Computed values

Calculations on the second TS of Si-N bond breaking in the Si₃N₄ model cluster Si(NHSiH3)2(NH2)-NH2 by OH⁻ together with N(CH3)4⁺ in aqueous solution (3 further explicit waters, etchant at 1 mol/L, its parts already together, associative path; at this point: H transfer) with ωB97M-V/SMD//B3LYP-D4 yield a Si-N WBO (bond to leaving group) of 0.53, an intrinsic atomic orbital partial charge on the central silicon atom of 1.70 e and an intrinsic atomic orbital (IAO) charge of the departing nitrogen of -0.90 e.

Calculations on the first intermediate in the aqueous cleavage of the Si-N bond of Si(OSiH3)(NH2)2-NHSiH3 (a cluster model of silicon oxynitride) by HO2⁻ (keeping its O-O bond) (3 further explicit waters, etchant at 1 mol/L, associative path; at this point: adduct) with ωB97M-V/SMD//B3LYP-D4 yield a Si-N WBO (bond to leaving group) of 0.74, an intrinsic atomic orbital partial charge on the central silicon atom of 1.72 e and an intrinsic atomic orbital (IAO) charge of the departing nitrogen of -1.17 e.

Calculations on the sixth transition state in the aqueous cleavage of the Si-N bond of Si(CH3)(NH2)2-NHSiH3 (a cluster model of SiCN) by HF2⁻ with NH4⁺ (3 further explicit waters, etchant at 1 mol/L, its parts already together, associative path; at this point: Si-N breaks) with ωB97M-V/SMD//B3LYP-D4 yield a Si-N WBO (bond to leaving group) of 0.17, an intrinsic atomic orbital partial charge on the central silicon atom of 1.77 e and an intrinsic atomic orbital (IAO) charge of the departing nitrogen of -0.97 e.

Calculations on intermediate, Si-N cleavage in Si(OH)3-NHSiH3 by H3PO4 (aq), SiN_x cluster model (1 further explicit water, etchant at 1 mol/L, associative path; at this point: adduct) with ωB97M-V/SMD//B3LYP-D4 yield a Si-N WBO (bond to leaving group) of 0.41, an intrinsic atomic orbital partial charge on the central silicon atom of 1.85 e and an intrinsic atomic orbital (IAO) charge of the departing nitrogen of -0.94 e.

With ωB97M-V/SMD//B3LYP-D4, we obtain for the first transition state in the aqueous cleavage of the Si-N bond of Si(OH)3-NH2 (a cluster model of silicon nitride) by HF (1 further explicit water, etchant at 1 mol/L, associative path; at this point: Si-F forms) a Si-N WBO (bond to leaving group) of 0.55, an intrinsic atomic orbital partial charge on the central silicon atom of 1.93 e, an intrinsic atomic orbital (IAO) charge of the departing nitrogen of -0.79 e and a Wiberg index for the partially formed Si-F bond of 0.07.

Calculations on the first intermediate in the aqueous cleavage of the Si-N bond of Si(NH2)F2-NHSiH3 (a cluster model of silicon nitride) by HF2⁻ with NH4⁺ (3 further explicit waters, etchant at 1 mol/L, its parts already together, associative path; at this point: adduct) with ωB97M-V/SMD//B3LYP-D4 yield a Si-N WBO (bond to leaving group) of 0.78, an intrinsic atomic orbital partial charge on the central silicon atom of 1.91 e and an intrinsic atomic orbital (IAO) charge of the departing nitrogen of -1.19 e.

With ωB97M-V/SMD//B3LYP-D4, we obtain for the first intermediate in the aqueous cleavage of the Si-N bond of Si(CH2SiH3)(OH)2-NHSiH3 (a cluster model of SiCN) by OH⁻ with N(CH3)4⁺ (3 further explicit waters, etchant at 1 mol/L, its parts already together, associative path; at this point: adduct) a Si-N WBO (bond to leaving group) of 0.73, an intrinsic atomic orbital partial charge on the central silicon atom of 1.72 e and an intrinsic atomic orbital (IAO) charge of the departing nitrogen of -1.17 e.

With ωB97M-V/SMD//B3LYP-D4, we obtain for TS1 (aqueous Si–N cleavage by H2PO4⁻, Si(CH3)2(NH2)-NHSiH3 cluster model of SiCN) (3 further explicit waters, etchant at 1 mol/L, associative path; at this point: Si-O forms) a Si-N WBO (bond to leaving group) of 0.85, an intrinsic atomic orbital partial charge on the central silicon atom of 1.59 e, an intrinsic atomic orbital (IAO) charge of the departing nitrogen of -1.18 e and a Wiberg index for the partially formed Si-O bond of 0.11.

Calculations on the intermediate in the aqueous cleavage of the Si-N bond of Si(OH)3-N(CH3)SiH3 (a cluster model of SiCN) by HF (3 further explicit waters, etchant at 1 mol/L, associative path; at this point: adduct) with ωB97M-V/SMD//B3LYP-D4 yield a Si-N WBO (bond to leaving group) of 0.42, an intrinsic atomic orbital partial charge on the central silicon atom of 1.90 e, an intrinsic atomic orbital (IAO) charge of the departing nitrogen of -0.79 e and a Si–F Wiberg index for the newly created bond of 0.52.

With ωB97M-V/SMD//B3LYP-D4, we obtain for the second intermediate in the aqueous cleavage of the Si-N bond of Si(OH)3-NHSiH3 (a cluster model of silicon nitride) by F⁻ (2 further explicit waters, etchant at 1 mol/L, associative path; at this point: adduct) a Si-N WBO (bond to leaving group) of 0.40, an intrinsic atomic orbital partial charge on the central silicon atom of 1.89 e, an intrinsic atomic orbital (IAO) charge of the departing nitrogen of -0.97 e and a Si–F Wiberg index for the newly created bond of 0.51.

With ωB97M-V/SMD//B3LYP-D4, we obtain for the intermediate in the aqueous cleavage of the Si-N bond of Si(NH2)2(OH)-NH2 (a cluster model of silicon nitride) by HF2⁻ with NH4⁺ (3 further explicit waters, etchant at 1 mol/L, its parts already together, associative path; at this point: adduct) a Si-N WBO (bond to leaving group) of 0.40, an intrinsic atomic orbital partial charge on the central silicon atom of 1.80 e, an intrinsic atomic orbital (IAO) charge of the departing nitrogen of -0.77 e and a Si–F Wiberg index for the newly created bond of 0.48.

Calculations on the intermediate in the aqueous cleavage of the Si-N bond of Si(NHSiH3)(NH2)2-NH2 (a cluster model of silicon nitride) by H2PO4⁻ (3 further explicit waters, etchant at 1 mol/L, associative path; at this point: adduct) with ωB97M-V/SMD//B3LYP-D4 yield a Si-N WBO (bond to leaving group) of 0.38, an intrinsic atomic orbital partial charge on the central silicon atom of 1.71 e, an intrinsic atomic orbital (IAO) charge of the departing nitrogen of -0.77 e and a Si–O Wiberg index for the newly created bond of 0.52.